Computed values

compound & space group & method & remark & formation energy [eV per atom] \\
\hline
YRhGe₃ & I4mm & PBEsol & - & -0.69 \\
SrSnO₃ & R3̄c & HSE06 & - & -2.31 \\
Co₂NiIn₃ & C2/m & PET-OMat-S (machine-learned potential) & - & 0.20 \\
Li₂Al₂SSe₃ & C2 & PBEsol & - & -1.11 \\
AgBiSe & Pnma & SOGGA & - & 0.01 \\
Cs₂MgPbTe₄ & I4̄2m & PBEsol+D3 & - & -0.79 \\
MgPb₄Te₂S₂Se & C2/m & r2SCAN+rVV10 & - & -0.72 \\
Mg₂PSb₃ & Cmc2₁ & LDA & - & 0.01 \\
Sc2Pt4ZnCd & Cmmm & optB86b-vdW & doubtful: it includes the strain energy of another functional's geometry & -0.92 \\
Li₂ScGaS₄ & I4̄ & HSE06 & doubtful: it includes the strain energy of another functional's geometry & -1.44 \\
SrGaB₂O₆ & R3̄ & PBEsol & - & -2.30 \\
Rh₃CuAl₄ & P4/mmm & SevenNet-0 (machine-learned potential) & - & -0.90 \\
Sr₃Ca₃GeO₈ & C2/m & r2SCAN+D3(BJ)-ATM & doubtful: it includes the strain energy of another functional's geometry & -2.86 \\
KLi₂As & R3m & r²SCAN & - & -0.71 \\
PbSiGe₂ & C2/m & LDA & doubtful: it includes the strain energy of another functional's geometry & 0.20 \\
BeAg₂SiTe₄ & I4̄ & PET-OMat-S (machine-learned potential) & - & -0.17 \\
NH₄At & Imm2 & N12 & - & -0.45 \\
Mg2Cu3Sb & R-3m & r2SCAN-L & - & -0.04 \\
Ba₅In & P4/mmm & MACE-MPA-0 (machine-learned potential) & - & -0.14 \\
HgSnBiAs & I2₁2₁2₁ & HSE06 & - & 0.04 \\
MgCdSi2Sb4 & I-4 & r2SCAN+rVV10 & doubtful: it includes the strain energy of another functional's geometry & -0.02 \\
KO₈ & F222 & PBEsol & - & -0.39 \\
Ti₆Al₂C & P6̄2m & r2SCAN+SOC & - & -0.42 \\
W₂IrCo & P4/mmm & r²SCAN & - & -0.03 \\
AlGaSe₅ & I4̄ & r²SCAN & - & -0.56 \\
Hf₃TaN & Pm3̄m & vdW-DF & - & -0.75 \\
Ag2InAlS2Se2 & P1 & PBEsol & - & -0.53 \\
IrAsS & Pca21 & PBEsol & - & -0.66 \\
NbPd₂ & Cmcm & r²SCAN & - & -0.40 \\
SrZnSb & P6₃/mmc & r²SCAN & - & -0.68 \\
NbTiMo₄ & P3m1 & HSE06 & - & -0.07 \\
HfNiTi₂Si₄ & Pm & mBEEF & - & -0.46 \\